Simulation summary

According to the study of doping limits (r²SCAN, against HSE06's band edges), AgGa2MgNaS6Zn (C2) has a p-type Fermi level limit above Ev of 1.20 eV, an n-type pinning energy below the CBM of 0.98 eV and a lesser of the p-type doping limit above EV and the n-type doping limit below EC of 0.98 eV.

At the r2SCAN level, HfMnO24Sc14 (P-1) (remark: the magnetic order is undecided) shows a largest atom-resolved magnetic moment of 4.20 Bohr magnetons, a saturation magnetization of 0.12 T and a FM stabilisation energy against the most favourable competing order of 0.0 meV per magnetic atom.

According to r2SCAN, MoO8Sb2 (P-1) has a volumetric mass density of 5.98 g/cm3, an E_compound − E_competing phases of 53 meV per atom and an atomization energy per atom of 4.64 eV/atom.

At the r2SCAN level, the AlIrOsZr (110) surface (F-43m) shows a surface energy per unit area of 2.46 J/m^2.